DFT (r2SCAN) gives Sc3Ni8Zn [R3m] a states at the Fermi level of 0.64 per eV per atom.